Simulation summary

GGA-PBEsol predicts that InGaAl6As8 (P1) has a hole eff. mass (directional harmonic avg.) of 0.191 m0 and an alloy formation enthalpy from the Cc parent compounds GaAl₃As₄ and InAl₃As₄ of 1.498 meV atom⁻¹.